DFT results

RPBE+D3 predicts that the (0001) facet of akimotoite (magnesium metasilicate) in R3̄ (13.7 Å thin film) (remark: doubtful: it includes the strain energy of another functional's geometry) has an E_surf of 1.49 J/m².

SevenNet-0 (machine-learned potential) predicts that the (11-20) surface of CrN in P-6m2 (9.4 Å film) has an E_surf of 1.36 J/m².

PET-OMat-S (machine-learned potential) predicts that Nb₄N₅(001) in I4/m (4.3 Å thin film) has an E_surf of 1.07 J/m².

bond-order (force field) gives CdZnTe₂(110) in I4̄2d (11.1 Å thin film) an E_surf of 0.65 J/m².

revPBE gives CsCl-type LiAg(110) (6.7 Å thin film) (remark: doubtful: it includes the strain energy of another functional's geometry) an E_surf of 0.52 J/m².

GGA-PBE predicts that the (010) surface of CoFe in Cmmm (4.0 Å film) has an E_surf of 2.19 J/m².

PET-MAD-S 1.6 (machine-learned potential) predicts that the (001) surface of LiAgF4 in P21/c (4.0 Å film) has an E_surf of 0.31 J/m².

MACE-MPA-0 (machine-learned potential) gives MgCdTe₂(112̄0) in R3m (4.6 Å thin film) an E_surf of 0.21 J/m².

SevenNet-l3i5 (machine-learned potential) predicts that TlInP₂(112̄0) in R3m (4.3 Å thin film) has an E_surf of 0.36 J/m².

LDA gives HfMoN₂(100) in Pnnm (5.0 Å thin film) (remark: doubtful: it includes the strain energy of another functional's geometry) an E_surf of 2.60 J/m².

PET-OMat-S (machine-learned potential) predicts that Lu₂Pd₂In(100) in P4/mbm (7.5 Å thin film) has an E_surf of 1.17 J/m².

GGA-PBEsol gives copper(I) oxide(111) in Pn3̄m (5.0 Å thin film) (remark: doubtful: it includes the strain energy of another functional's geometry) an E_surf of 0.94 J/m².